First-principles data

Y3Al4Si2 [P-62m] by DFT-r2SCAN → 400–700 nm absorption cross section per volume of a sphere in water in the small-particle limit 11 μm²/μm³, 700–1350 nm absorption cross section per volume of a sphere in water in the small-particle limit 3.3 μm²/μm³
paolovite (Pd2Sn) by DFT-r2SCAN → Fermi-level DOS projected onto Pd 4d orbitals (per eV per Pd atom) 0.25, Fermi-level DOS projected onto Sn 5s orbitals (per eV per Sn atom) 0.062, Fermi-level DOS projected onto Sn 5p orbitals (per eV per Sn atom) 0.41
La2RhRuO8 [P-1] by DFT-HSE06 → calculated energy band gap 1.3 eV
SrCaZn2 [R3m] by DFT-r2SCAN → Ca quadrupolar coupling constant C_Q (absolute value) 0.892 MHz, frequency of the uppermost Ca NQR line 0.191 MHz